- ZrTe2O8 in P2: r2SCAN mean atomic volume 12.9 Å^3/atom
- InSbO4 in I41md: HSE06 calculated Eg (direct) 2.27 eV, calculated energy gap including spin-orbit interaction 2.27 eV
- LiMgRhSn in F-43m: r2SCAN+rVV10 enthalpy of formation -0.55 eV atom⁻¹
- K2ZnTe2 (010) surface in Ibam: RPBE (remark: relaxed again to a volume 13% larger than its try's) RPBE-calculated hydrogen adsorption energy ΔE_H* 1.63 eV
- LiNiVO4 (lithium nickel vanadate) in P4122: a learned potential, on slabs that it relaxed and DFT didn't area-weighted surface energy of the Wulff shape (MLIP-relaxed slabs, no DFT relaxation) 1.20 J m⁻², surface area share of the dominant form in the equilibrium morphology (slabs relaxed by ML potential, not DFT) 23 %, Wulff shape flatness (MLIP-relaxed slabs, no DFT relaxation) 1, elongation of the equilibrium crystal shape from slabs relaxed with a machine-learned potential rather than DFT 1.19, Wulff particle sphericity Ψ (surface slabs relaxed by a machine-learning force field, not DFT) 0.96
- tetragonal LaOF in P4/nmm: PBEsol, at the ground state's structure estimated energy separation from the Ce³⁺ 5d state to the conduction band minimum 0.52 eV
- Tm2BeO4 in Pnma: HSE06 (remark: 4f levels left out) calculated VBM–CBM gap 5.79 eV
- Ba4Mn3Ga(P2O7)4 in P1: r2SCAN+U mean atomic volume 13.4 Å^3/atom
- MgSc6C2O6 in Cmcm: r2SCAN enthalpy of formation -2.73 eV atom⁻¹
- Nd2ThPt2 in R-3: r2SCAN crystal density 11.39 g/cm^3, formation energy ΔEcp relative to the most competing phases 40 meV per atom, DOS at EF 0.90 per eV per atom
- AgMg2InO4 in P-3m1: r2SCAN net magnetization 0.00 μ_B/atom
- TlNbO3 (thallium niobate) in P21/c: r2SCAN+rVV10 net magnetization 0.00 μ_B/atom